Calculated properties

Task: estimate the r²SCAN result for an O atom (bonded to 1 In and 2 Zn; 3.13 Å from the defect) at interstitial H (charge -1; as a hydroxyl; nearest metals Ga at 2.3 Å, In at 2.7 Å, In at 2.8 Å, In at 3.1 Å and Ga at 3.2 Å) in a-InGaZnO (In:Ga:Zn = 2:3:1) (remark: such values missed their lab check; a learned potential made the glass; it may ionize in a larger cell; metals trap two of the electrons, and in HSE06 such forms are almost never as stable as charge +1).
Answer: ¹⁷O quadrupolar coupling constant C_Q 4.25 MHz and quadrupole asymmetry parameter η 0.71

Task: estimate the binary-encounter-Bethe (BEB) theory on G0W0 levels//ωB97X-D3(BJ) result for gaseous CuCl(PH3) (name: chloro(phosphine)copper) (remark: not checked against measurements).
Answer: Maxwellian electron-impact ionization rate coefficient at T$_e$ = 2 eV 3.6e-16 m³/s, Maxwellian electron-impact ionization rate coefficient at T$_e$ = 3 eV 2.7e-15 m³/s, Maxwellian electron-impact ionization rate coefficient at T$_e$ = 5 eV 1.6e-14 m³/s and Maxwellian electron-impact ionization rate coefficient at T$_e$ = 10 eV 7.8e-14 m³/s

Q: What does HSE06 on r2SCAN geometries give for Se on P's site at the In core of the 30° Shockley partial in InP in F-43m (Burgers vector 1/6⟨112⟩, line along ⟨110⟩, glide plane (111), core structure: glide set, with its core atoms paired along the line, one defect per 16.7 Å of line) (remark: not checked against measurements)?
A: The stable q (core site, E$_F$ 65% of the way from VBM to CBM) is 1 e and the lowest-formation-energy charge state in the bulk crystal, E$_F$ − E$_V$ = 65% of E$_g$ is 1 e.

Q: What does r2SCAN with HSE06 band edges give for a tungsten substitutional on silicon in Si$_2$CN$_4$ in Aea2, #41 (remark: spin-orbit coupling matters here, and is left out; less sure for a partly filled d or f shell; the carriers may be the host's own; a charge may not be stable; the host's gap may be too narrow)?
A: The (0/-) acceptor level above the valence band is 4.33 eV, the (0/-) acceptor level below the conduction band is 1.45 eV, the (-/2-) double acceptor level above the valence band is 4.34 eV and the (-/2-) double acceptor level below the conduction band is 1.43 eV.

Q: What does r2SCAN ΔSCF on r2SCAN+rVV10 geometries give for a Cl atom (bonded to W, and to Ir of the surface; one of 4 alike) of intact adsorbed WCl6 on uncovered (111) face of iridium (adsorbed at a surface density of 0.98 × 10¹⁴ per cm²) (remark: not checked against measurements; at best metastable, as a reacted form is lower)?
A: The Cl 2p3/2 binding energy shift relative to Cl bonded to W in gas-phase WCl$_6$ (work function of the adsorbate-free surface added) is -2.00 eV, the Cl 2p3/2 BE shift, initial-state part (adsorbate-free surface WF added, reference: Cl bonded to W in gas-phase WCl$_6$) is 0.28 eV and the Cl 2p3/2 BE shift due to final-state effects, referenced to Cl bound to W in WCl$_6$ vapor (WF of the adsorbate-free surface added to the BE) is -2.28 eV.

Task: estimate the RPBE//r2SCAN+rVV10 result for the etch step (*N)2(*NH)Si(NH2) + HF(g) → (*N)(*NH)SiF(NH2) + *NH (HF breaking the Si-N back bond (to *N), with a neighbouring group of the surface as the proton's relay) on amorphous Si$_3$N$_4$ with NH$_2$ and NH surface densities of 4.3 and 4.3 nm⁻² (at the Si atom initially coordinated to four N atoms at 1.71, 1.71, 1.81 and 1.85 Å, breaking the 1.85 Å bond, 1.16 nm² supercell) (remark: r2SCAN+rVV10 missed its lab check on barriers; a higher saddle may lie on the way; its edge-sharing tetrahedra may be unusually reactive; one patch of a glass that a learned potential made; one site of one small amorphous model; the saddle covers only a later part of the step; the saddle covers only part of the step; the surface is metastable, as it has a lower form).
Answer: energy barrier for the reverse reaction 2.20 eV

Task: estimate the HSE06 result for W on In's site next to Zn on Ga's site in InGaZnO4 in P2/m (Ga and Zn ordered in rows, charge +1, spin 1/2, on the In site with 6 O at a mean 2.19 Å, about C1 symmetry, nucleus: O with 1 W at 1.99 Å, 1 Zn at 2.07 Å and 2 In at 2.23 Å, 1.99 Å from the atom with the most spin).
Answer: Fermi contact hyperfine coupling a$_{iso}$ of ¹⁷O -1.99 MHz, axial component of the ¹⁷O hyperfine tensor, (A∥ − A$_{iso}$)/2 -6.06 MHz, e²qQ/h for ¹⁷O 1.27 MHz, η 0.48, Voronoi atomic spin population ρ 0.046 electrons and spin-up minus spin-down p occupation in the atom's PAW sphere 0.014 electrons

Task: estimate the r2SCAN on r2SCAN+rVV10 geometries result for a Sb atom (in C2H5OSb; bonded to O, and to 2 O of the surface) of the adsorbed product of the step O-H* + O-Sb(OEt)2* → (O)2Sb(OEt)* + EtOH (earlier: Sb(OEt)3 binds at O-H and loses OEt as EtOH) on amorphous SiO$_2$ with 4.1 OH groups/nm² (adsorbed at a surface density of 0.69 × 10¹⁴ per cm²) (remark: one small patch, and a learned potential made the glass; the surface is metastable, as it has a lower form; the product may have lower forms; less sure, as electrons probably drifted into a level that the hole pulls down).
Answer: Bader charge of Sb with the core hole (hole charge included) 2.41 e and Bader electron gain ΔN of the adsorbate in response to core ionization (overestimates the transferred charge) 0.36

Task: estimate the ωB97M-V/SMD//B3LYP-D4 result for the process H$_3$PO$_4$ + GeF$_3$(NH$_2$) → NH$_3$ + P(O)(OH)$_2$(OGeF$_3$) in the aqueous phase (undissociated species, c = 1 mol/L, pure H2O as implicit solvent only) (remark: checked against only a few measurements).
Answer: change in Gibbs energy on reaction at 25 °C 24.1 kJ mol⁻¹ and reaction energy (electronic, no ZPE or thermal corrections) 17.1 kJ mol⁻¹

Q: What does r²SCAN give for NbP in I41md (NbAs-type structure, in shear on (001) along [110], other stresses relaxed)?
A: The E$_{strain}$ at shear strain γ = 1.4% is 1.1 meV atom⁻¹, the E$_{strain}$ at shear strain γ = 3.5% is 6.8 meV atom⁻¹, the E$_{strain}$ at shear strain γ = 7% is 27.1 meV atom⁻¹, the E$_{strain}$ at shear strain γ = 10.5% is 60.5 meV atom⁻¹, the E$_{strain}$ at shear strain γ = 14% is 105.3 meV atom⁻¹ and the E$_{strain}$ at shear strain γ = 17.5% is 158.9 meV atom⁻¹.

Task: estimate the r2SCAN on r2SCAN+rVV10 geometries result for a C atom (bonded to 3 H and C) of intact adsorbed Pt(MeCp)Me3 on clean GaN(10$\bar{1}$0) surface (adsorbed at a surface density of 1.01 × 10¹⁴ per cm²) (remark: partly dissociated, with a bond stretched by over 18%; at best metastable, as a reacted form is lower).
Answer: C Bader charge (ground state) -0.01 e, Bader charge of C with the core hole (hole charge included) -1.16 e and Bader electron gain ΔN of the adsorbate in response to core ionization (overestimates the transferred charge) 0.18

Task: estimate the harmonic transition-state theory on RPBE//rev-vdW-DF2 result for the reaction Al(dmap)I* → Al(dmap)* + I* on Al/Cu-terminated η2-CuAl(001) (axes b < c < a) (dmap: 1-dimethylamino-2-propoxide) (remark: the saddle has no imaginary mode on a rigid slab; a lower minimum than the products' lies just after the saddle).
Answer: log10 k$_b$ (s⁻¹ per site, unit coverages) at 300 °C 9.1

Task: estimate the r²SCAN result for a pair made of a fluorine substitutional on oxygen and the hydrogen interstitial in MgO (q = 0, C3v).
Answer: ⟨d(H–Mg)⟩ over 3 Mg neighbors of the defect H 1.763 angstrom, d(F–H) at the defect 1.892 angstrom and total spin magnetic moment 0 Bohr magnetons

Task: estimate the CCSD(T)//ωB97X-D3(BJ) result for the gas-phase dissociative electron attachment e⁻ + MoCpCl(CO) → MoCl(CO)⁻ + Cp (remark: not checked against measurements; some of this molecule's thresholds have a large triples correction).
Answer: reaction threshold energy from thermochemistry at 0 K 2.50 eV

Q: What does PBE0-D3(BJ) on r2SCAN+rVV10 geometries give for the reaction Si-H + CH3OH → Si-OCH3 + H2 of one molecule with one Si-H bond in hydrogenated amorphous SiC with 42 atomic percent hydrogen (simulated as Si$_{40}$C$_{44}$H$_{60}$) (one representative bond, length 1.48 Å, reacting Si center with 1 H and 3 C neighbors, departing H with 1 Si) (remark: not checked against measurements; the glass is a bond-switching model)?
A: The E(pre-reaction complex) − E(empty glass) − E(free molecule) is -0.06 eV.

Task: estimate the r2SCAN+rVV10 result for the reaction InMe3 → InMe2* + Me* (dissociative adsorption) on unpassivated Ta(110) surface (slab model with a 1.23 nm² lateral cell) (remark: this method missed its lab check on barriers).
Answer: transition-state energy relative to the adsorbed state 0.01 eV, transition state energy with respect to the isolated reactants -2.55 eV and activation energy for the back reaction 1.05 eV